First-principles data

According to HSE06, Ga2S2Te [I41md] (+3% uniaxial strain along [100]) has a calculated direct gap E$_g$,dir of 2.973 eV.
At the GW (G0W0@r2SCAN) level, ordered SbSeBr$_{0.25}$Cl$_{0.75}$ [P3m1] (-3.6% uniaxial strain along [1-100]) shows a calculated direct gap E$_g$,dir of 1.683 eV.